Simulation summary

When the (1 2 1) surface of Ni4Fe [I4/m, no. 87] is calculated with DFT-r2SCAN, the γ_surf is 2.15 J/m².